Calculated properties

Task: estimate the DFT (r2SCAN) result for a Ga atom (neighbours O at 1.84, 1.86, 1.93, 1.99 and 2.02 Å; nearest metal Ga at 2.80 Å; 3.08 Å from the defect) at interstitial H (charge 0; as unbonded H; nearest metals Ga at 2.4 Å, Ga at 2.7 Å, Ga at 2.8 Å, Ga at 2.9 Å and Ga at 3.0 Å) in Ga2O3 in the amorphous phase (remark: a learned potential made the glass; this method's Ga and In couplings were 30 to 70% too small in two measured radicals; the isotropic part lacks core polarization; this form is never the stable one in HSE06).
Answer: isotropic component of the ⁶⁹Ga hyperfine coupling tensor -11.8 MHz, principal value of A(⁶⁹Ga) with the smallest magnitude -11.0 MHz, intermediate-magnitude ⁶⁹Ga A-tensor principal component -12.1 MHz and gallium-69 principal hyperfine parameter A of largest magnitude -12.4 MHz

Task: estimate the LAK on r2SCAN geometries result for a Ga atom (neighbours O at 1.85, 1.86, 1.86 and 1.94 Å; nearest metal Ga at 3.03 Å; 6.12 Å from the defect) at an O vacancy holding one H (charge 0; as H on metal; the missing O was bonded to 2 Ga and 1 Zn; nearest metals Ga at 1.7 Å, Ga at 1.8 Å, Zn at 3.1 Å, Zn at 3.4 Å and In at 3.8 Å) in low-density non-crystalline InGaZnO4 (mass density 5.24 g/cm³) (remark: not checked against measurements; a learned potential made the glass; the isotropic part lacks core polarization; this form is never the stable one in HSE06).
Answer: isotropic component of the ⁶⁹Ga hyperfine coupling tensor 36.4 MHz, principal value of A(⁶⁹Ga) with the smallest magnitude 34.1 MHz, intermediate-magnitude ⁶⁹Ga A-tensor principal component 34.3 MHz and gallium-69 principal hyperfine parameter A of largest magnitude 40.8 MHz